DFT results

N12 predicts that PbAlAg2La in I4mm, No. 107 (I4mm ordering, 50% unlike pairs) (remark: doubtful: it includes the strain energy of another functional's geometry) has a relative energy E_rel (reference: P4/mmm ordering) of -15.01 meV per atom.
LDA predicts that Mg4La3Sr in Cmmm, No. 65 (remark: doubtful: it includes the strain energy of another functional's geometry) has a relative energy E_rel (reference: P4/mmm ordering) of -9.683 meV per atom.
r2SCANh gives SnCaS2 in Fd-3m, No. 227 (remark: doubtful: it includes the strain energy of another functional's geometry) a relative energy E_rel (reference: P4/mmm ordering) of 42.14 meV per atom.
HSE06 gives Ni2RuTi2Si5 in I4mm, No. 107 (I4mm ordering, 69% unlike pairs) (remark: doubtful: it includes the strain energy of another functional's geometry) a relative energy E_rel (reference: P4/mmm ordering) of 9.284 meV per atom.